We ran r²SCAN on Rh4SbTe3 (space group No. 194) and found that its rigidity modulus is 44 GPa and its Young modulus is 119 GPa.